Simulation summary

Formula, Space group, Method, Remark, Mixing enthalpy with respect to R3 Bi2MnFeO6 and R3 Sb2MnFeO6 [meV per atom]
BiSbMnFeO6, "R3, rhombohedral", PBEsol, doubtful: the cell and its end members may not have kept one structure, -1.879